DFT results

Formula; Space group; System; Method; Result
Mg2Cu2SiGeO8; Imm2; +1.2% (100) biaxial strain; MACE-MPA-0 (machine-learned potential); "energy difference ΔE with respect to the unstrained lattice 2.807 meV atom⁻¹; direction-averaged in-plane stress σip (positive for tension) 3.627 GPa"
MnCoNi; P3m1; -1.5% (0001) biaxial strain; MACE-MPA-0 (machine-learned potential); "energy difference ΔE with respect to the unstrained lattice 5.409 meV atom⁻¹; direction-averaged in-plane stress σip (positive for tension) -5.657 GPa"
V2TaNbO8; C2/m; -3% uniaxial strain along [100]; MACE-MPA-0 (machine-learned potential); "energy difference ΔE with respect to the unstrained lattice 3.756 meV atom⁻¹; longitudinal stress in uniaxial tension (+) or compression (−) -3.365 GPa"
BaCdAs2O7; P-1; +1.5% (001) biaxial strain; CHGNet 0.3.0 (machine-learned potential); "energy difference ΔE with respect to the unstrained lattice 1.634 meV atom⁻¹; direction-averaged in-plane stress σip (positive for tension) 1.054 GPa"
GeSiC2; R3m; +1% biaxial strain in the (11-20) plane; PET-OMAD-S (machine-learned potential); "energy difference ΔE with respect to the unstrained lattice 3.270 meV atom⁻¹; direction-averaged in-plane stress σip (positive for tension) 4.657 GPa"
GeSSe; -; two-dimensional (2D) nanosheet, uniaxial strain εyy = -1.2%, y in-plane and ⊥ shortest lattice vector; CHGNet 0.3.0 (machine-learned potential); "energy difference ΔE with respect to the unstrained lattice 0.837 meV atom⁻¹; σ2D (uniaxial, tensile positive) -0.495 N/m"
TiSi2TaC4; P3m1; under uniaxial strain of +3% in the [0001] direction; MACE-MPA-0 (machine-learned potential); "energy difference ΔE with respect to the unstrained lattice 10.04 meV atom⁻¹; longitudinal stress in uniaxial tension (+) or compression (−) 8.747 GPa"
fluorite-type nickel disilicide; -; under uniaxial strain of -2% in the [111] direction; PET-OMAD-S (machine-learned potential); "energy difference ΔE with respect to the unstrained lattice 2.769 meV atom⁻¹; longitudinal stress in uniaxial tension (+) or compression (−) -3.316 GPa"
InGaAl2O6; Cm; +4.5% biaxial strain in the (100) plane; MACE-MPA-0 (machine-learned potential); "energy difference ΔE with respect to the unstrained lattice 33.42 meV atom⁻¹; direction-averaged in-plane stress σip (positive for tension) 10.02 GPa"
FeCoNi2; Pmm2; -3% (001) biaxial strain; MEAM (force field); "energy difference ΔE with respect to the unstrained lattice 19.86 meV atom⁻¹; direction-averaged in-plane stress σip (positive for tension) -9.822 GPa"
FePtPdNi; R3m; +2% biaxial strain in the (10-10) plane, other dimensions held; EAM (force field); "energy difference ΔE with respect to the unstrained lattice 11.82 meV atom⁻¹; direction-averaged in-plane stress σip (positive for tension) 6.773 GPa"
In3Al5Sb8; Cm; +2% (010) biaxial strain; CHGNet 0.3.0 (machine-learned potential); "energy difference ΔE with respect to the unstrained lattice 2.131 meV atom⁻¹; direction-averaged in-plane stress σip (positive for tension) 0.551 GPa"
In2GaAlO6; Cm; under uniaxial strain of -2% in the [010] direction; MACE-MPA-0+D3(BJ) (machine-learned potential); "energy difference ΔE with respect to the unstrained lattice 3.213 meV atom⁻¹; longitudinal stress in uniaxial tension (+) or compression (−) -4.486 GPa"
Sn3SiO8; C2/m; +1% (001) biaxial strain; PET-OMAD-S (machine-learned potential); "energy difference ΔE with respect to the unstrained lattice 2.044 meV atom⁻¹; direction-averaged in-plane stress σip (positive for tension) 2.952 GPa"
Li2SiO3; Cmc21; -3.6% biaxial strain in the (001) plane; PET-MAD-S 1.6+D3(BJ) (machine-learned potential); "energy difference ΔE with respect to the unstrained lattice 15.40 meV atom⁻¹; direction-averaged in-plane stress σip (positive for tension) -7.588 GPa"
Hg6SSe2Te3; P3m1; +5.4% shear deformation between [0001] and [1-100]; Stillinger-Weber (force field); "energy difference ΔE with respect to the unstrained lattice 4.163 meV atom⁻¹; shearing stress 0.815 GPa"